First-principles data

vdW-DF-C09 predicts that Pt5CuP (space group P4/mmm) (-1.5% equibiaxial strain in (001)) has a volume per atom of 15 Å³ per atom.